DFT results

[B3LYP-D4/C-PCM] fourth transition state in the aqueous cleavage of the Si-O bond of Si(OH)2F-OSiH3 (a cluster model of SiO2) by water (helped by H2SO4), 3 further explicit waters, etchant at 1 mol/L, its parts already together, associative path; at this point: Si-O breaks: silicon–oxygen separation along the bond to the leaving group = 2.289 Å, imaginary frequency magnitude = 143 cm-1
[B3LYP-D4/C-PCM] the third intermediate in the aqueous cleavage of the Si-O bond of Si(NH2)3-OSiH3 (a cluster model of silicon oxynitride) by HF with H3O⁺, 3 further explicit waters, etchant at 1 mol/L, its parts already together, associative path; at this point: adduct: silicon–oxygen separation along the bond to the leaving group = 1.712 Å, new Si–F bond length = 1.712 Å, angle between the newly formed bond and the leaving-group bond = 93 deg
[B3LYP-D4/C-PCM] the first transition state in the aqueous cleavage of the Si-O bond of Si(CH3)(OH)2-OSiH3 (a cluster model of a low-k organosilicate) by water (helped by ethylenediamine), 3 further explicit waters, etchant at 1 mol/L, associative path; at this point: Si-O forms and 2 H transfers: silicon–oxygen separation along the bond to the leaving group = 1.725 Å, imaginary frequency magnitude = 700 cm-1, bond-forming Si–O distance = 2.053 Å, angle between the incoming and leaving groups at the reaction center = 174 deg
[B3LYP-D4/C-PCM] third transition state in the aqueous cleavage of the Si-O bond of SiF3-OSi(OH)3 (a cluster model of SiO2) by two HF, 3 further explicit waters, etchant at 1 mol/L, its parts already together, associative path; at this point: H transfer: silicon–oxygen separation along the bond to the leaving group = 1.885 Å, imaginary frequency magnitude = 492 cm-1
[B3LYP-D4/C-PCM] third intermediate in the aqueous cleavage of the Si-O bond of SiF3-OSi(OSiH3)3 (a cluster model of SiO2) by HF2⁻, 3 further explicit waters, etchant at 1 mol/L, associative path; at this point: adduct: silicon–oxygen separation along the bond to the leaving group = 1.908 Å
[PBE0-D3(BJ)] gaseous Si(OH)3: d(Si-O), centre to ligand = 1.640 Å, central Si atomic charge from intrinsic atomic orbitals = 1.36 e, QTAIM atomic charge q(Si) at the central atom = 2.45 e
[B3LYP-D4/C-PCM] second transition state in the aqueous cleavage of the Si-O bond of Si(CH3)2(OH)-OSiH3 (a cluster model of a low-k organosilicate) by HF, 3 further explicit waters, etchant at 1 mol/L, associative path; at this point: H transfer: silicon–oxygen separation along the bond to the leaving group = 1.804 Å, imaginary frequency magnitude = 343 cm-1
[B3LYP-D4/C-PCM] the intermediate in the aqueous cleavage of the Si-O bond of Si(CH3)3-OSi(OH)3 (a cluster model of a silylated oxide or low-k film) by OH⁻ with N(CH3)4⁺, 3 further explicit waters, etchant at 1 mol/L, its parts already together, associative path; at this point: adduct: silicon–oxygen separation along the bond to the leaving group = 1.948 Å
[B3LYP-D4/C-PCM] the first transition state in the aqueous cleavage of the Si-O bond of Si(CH3)3-OSi(OH)3 (a cluster model of a silylated oxide or low-k film) by acetic acid, 3 further explicit waters, etchant at 1 mol/L, associative path; at this point: Si-O forms and 2 H transfers: silicon–oxygen separation along the bond to the leaving group = 1.820 Å, imaginary frequency magnitude = 61 cm-1, bond-forming Si–O distance = 2.262 Å, angle between the incoming and leaving groups at the reaction center = 173 deg
[B3LYP-D4/C-PCM] second transition state in the aqueous cleavage of the Si-O bond of Si(NH2)3-OSiH3 (a cluster model of silicon oxynitride) by HF with H3O⁺, 3 further explicit waters, etchant at 1 mol/L, its parts already together, associative path; at this point: 2 H transfers: silicon–oxygen separation along the bond to the leaving group = 1.668 Å, imaginary frequency magnitude = 576 cm-1
[B3LYP-D4/C-PCM] the transition state in the aqueous cleavage of the Si-O bond of Si(CH3)2-O in the ring Si(CH3)2O(SiH2O)2 (a cluster model of a low-k organosilicate) by water (helped by H3PO4), 3 further explicit waters, etchant at 1 mol/L, direct path with no adduct; at this point: Si-O forms, Si-O breaks and 2 H transfers: silicon–oxygen separation along the bond to the leaving group = 1.976 Å, imaginary frequency magnitude = 216 cm-1, bond-forming Si–O distance = 2.001 Å, angle between the incoming and leaving groups at the reaction center = 173 deg
[B3LYP-D4/C-PCM] first transition state in the aqueous cleavage of the Si-O bond of Si(CH3)(OH)2-OSiH3 (a cluster model of a low-k organosilicate) by H3PO4 with H3O⁺, 3 further explicit waters, etchant at 1 mol/L, its parts already together, associative path; at this point: Si-O forms and H transfer: silicon–oxygen separation along the bond to the leaving group = 1.683 Å, imaginary frequency magnitude = 86 cm-1, bond-forming Si–O distance = 2.229 Å, angle between the incoming and leaving groups at the reaction center = 173 deg